compound & space group & system & method & result \\
\hline
SrB12H12 & P31c & at 600 K & r2SCAN & frequency below which heat is carried in 100 nm grains (50%) 52 cm-1; frequency below which heat is carried in 100 nm grains (90%) 90 cm-1 \\
Cu2HgSnTe4 & I-42m & electrons & HSE06+SOC & highest power factor over relaxation time (300 K) 3.8 ×10¹⁰ W/(m K² s); highest power factor over relaxation time (600 K) 11 ×10¹⁰ W/(m K² s); highest power factor over relaxation time (900 K) 19 ×10¹⁰ W/(m K² s) \\